Simulation summary

harmonic transition-state theory on RPBE//rev-vdW-DF2 predicts that the reaction Ta(N(CH3)2)5* + H* → Ta(N(CH3)2)4* + HN(CH3)2* on Al-terminated Al3Ta(110) (remark: the saddle is only one stage's, and another may be higher; DFT didn't follow the whole path) has a 300 °C reverse rate constant per site at unit coverages, log10(k/s⁻¹) of 1.8. r²SCAN+rVV10 predicts that rocksalt-structured GaN with 2.08% of its cation sites taken by Li and 4.17% by Zr (σ = 0, single SQS configuration, Ga45Zr2LiN48) has an effective coordination number of Ga of 5.9, a mean bond length around Ga of 2.108 Å, an effective coordination number of Li of 6.0, a mean bond length around Li of 2.220 Å, an effective coordination number of Zr of 5.9 and a mean bond length around Zr of 2.173 Å. DFT (r2SCAN) predicts that an In atom (neighbours O at 2.07, 2.11, 2.11, 2.22 and 2.22 Å; nearest metal Ga at 3.27 Å; 2.59 Å from the defect) at interstitial H (charge +1; as a hydroxyl; nearest metals In at 2.6 Å, In at 2.8 Å, In at 2.9 Å, In at 3.0 Å and Ga at 3.1 Å) in amorphous 2:2:1 indium-gallium-zinc oxide (remark: not checked against measurements; a learned potential made the glass; without the cell's charged background, about 0.2 eV higher per unit of positive charge; with the core hole its sign may differ) has an initial-state chemical shift of the In 1s binding energy from its mean in the defect-free film of 0.38 eV and an initial-state contribution to the In 1s binding energy shift, referenced to the same atom with no defect present of 0.42 eV. ωB97M-V//ωB97X-D3(BJ) predicts that the gas-phase dissociative electron attachment e⁻ + AuCl(CNMe) → AuCl + CNMe⁻ (as loosely held pieces) (CNMe: methyl isocyanide) (remark: not checked against measurements) has a 0 K thermochemical limit for the reaction of 2.91 eV.